First-principles data

We ran GGA-PBEsol on a (311)-oriented film of NiSi2 (around 15 angstroms thick, outermost silicon swapped out for aluminum) and found that its density of states within about 0.2 eV of the Fermi level is 0.326 states/eV per atom. When the (110) surface of InSb-IV [Cmcm] (slab thickness = 8.7 Å) is calculated with DFT-LDA (remark: doubtful: it includes the strain energy of another functional's geometry), the surface energy is 0.66 J/m². We ran r2SCAN+D3(BJ) on Ge_Ga in CuGaPd2Sc4 [R-3m] (sublattice concentration 1/4) and found that its density of states within about 0.4 eV of the Fermi level is 0.618 states/eV per atom. When the (100) surface of Nb2Si [I4/mcm] (9.2 Å film) is calculated with HSE06 hybrid DFT, the density of states within about 0.2 eV of the Fermi level is 0.570 states/eV per atom. We ran vdW-DF3-opt2 on LaScAs2Te2 [Pmn21] (remark: doubtful: it includes the strain energy of another functional's geometry) and found that its formation energy is -1.17 eV per atom. We ran r2SCAN meta-GGA on V_Ag× in AgScSe2 [P-421m] (32-atom simulation cell, with respect to the elemental phases) and found that its formation energy is 0.45 eV. When V_Pb× (site 1 of 4) in Pb4Se2SnTe3 [Cm] (cell size N_atoms = 30) is calculated with DFT-LDA, the calculated widest gap near the Fermi level is 0.419 eV and the calculated gap between filled and empty levels is 0.095 eV. When Na_Al in zinc blende AlN (sublattice concentration 1/27) is calculated with r2SCAN meta-GGA, the lattice constant a is 4.393 Å, the mean distance from the doped site to its 4 nearest neighbours is 2.174 Å and the change in volume per atom is 1.620 %. We ran HSE06 hybrid DFT on the (0001) surface of Ag3AuPt2 [P-3m1] (slab thickness = 14.1 Å) (remark: doubtful: it includes the strain energy of another functional's geometry) and found that its surface energy is 0.91 J/m². When a neutral Ba vacancy (14-fold site) in Ba2ZrTiN4 [P4mm] (32-atom cell) is calculated with GGA-PBEsol, the mean outward shift of the defect site's first shell of neighbours is 0.045 Å and the largest shift of a host atom is 0.147 Å. We ran rev-vdW-DF2 on the (110) surface of B2 PtSc (slab thickness = 6.9 Å) and found that its work function is 3.93 eV. When Al_Ca× in AgAl6Ca [P4/mmm] (32-atom simulation cell, with respect to the elemental phases) is calculated with r2SCAN meta-GGA, the formation energy is 2.89 eV.